LuBi3O6 (Ia-3, cubic)
functional: r²SCAN
density: 9.18 g/cm³
energy above competing phases: 97 meV/atom
cohesive energy: 4.65 eV/atom

BeO (F-43m, cubic), temperature: 300, grain: 20
functional: r2SCAN+rVV10
lattice thermal conductivity in its best direction at 300 K by the Boltzmann equation in r2SCAN: 470.58 W/(m K)
mean lattice thermal conductivity with one isotope of each element at 300 K by the Boltzmann equation in r2SCAN: 480.76 W/(m K)
share of the heat-carrying phonons' scattering that is by four-phonon collisions at 300 K by the Boltzmann equation in r2SCAN: 5.0 %
free path beyond which half of the heat is carried at 300 K by the Boltzmann equation in r2SCAN: 116.2 nm
lattice thermal conductivity along a at 300 K by the Boltzmann equation in r2SCAN: 470.58 W/(m K)
lattice thermal conductivity along b at 300 K by the Boltzmann equation in r2SCAN: 470.58 W/(m K)
expt.: BeO (bromellite, P63mc): thermal conductivity 370 W/(m K) (in the basal plane)

BiO2 (C2/c, monoclinic)
functional: r²SCAN
electronic permittivity: 6.29
lowest optical vibration: 56 cm⁻¹
highest vibration at Γ, with the longitudinal shift: 656 cm⁻¹
lowest polar vibration: 58 cm⁻¹
width of negative permittivity between 30 and 330 cm⁻¹: 1 cm⁻¹

Ag3HgVO4 (P1, triclinic)
functional: r²SCAN
density: 7.67 g/cm³
energy above competing phases: -42 meV/atom
cohesive energy: 3.97 eV/atom